compound; space group; method; remark; result
In2AlGa3N6; P1; MACE-MPA-0 (machine-learned potential); -; cell volume per atom 12.7 Å³/atom
K2HSeI; P21/m; DFT (PBEsol); -; B0 13 GPa
CuAu5; Cmmm; DFT (PBEsol); -; frequency of the lowest Γ-point optical mode (negative values denote imaginary frequencies) 65.76 cm⁻¹
TiVMoRu; F-43m; DFT (PBEsol); -; B0 236 GPa
Ti2MoAlC2; P3m1; DFT (PBEsol); -; "frequency of the lowest Γ-point optical mode (negative values denote imaginary frequencies) 71.75 cm⁻¹; phonon-induced electrical resistivity parallel to the basal plane at 300 K 31.89 μΩ cm; 300 K lattice-scattering resistivity along c 85.14 μΩ cm; electron-phonon interaction constant lambda 0.303; electronic mean free path at T = 300 K 5.996 nm"
BaAgN2; P4/mmm; DFT (r2SCAN); -; "density of electronic states g(E) within roughly 0.2 eV on either side of the Fermi level 1.067 states/eV per atom; average band velocity magnitude at EF 2.770 10⁵ m/s; orientationally averaged unscreened plasma frequency 3.689 eV; unscreened plasma energy in the basal plane 4.044 eV; ħω_p,c 2.851 eV; directionally averaged resistivity–mean free path product 11.80 10⁻¹⁶ Ω m²"
In4GeSb2Se; I-42m; DFT (r2SCAN); without LO-TO splitting; highest-frequency Γ mode without LO–TO splitting 221 cm⁻¹
Zr2SnPtTe8; P3m1; r2SCAN+D3(BJ); -; "crystal density 7.048 g/cm3; average nearest-neighbor distance 2.860 angstrom; unit-cell parameter a 4.038 angstrom; c lattice constant 25.30 angstrom; mean distance d_avg of the 3 nearest atoms from the Te site 2.862 angstrom"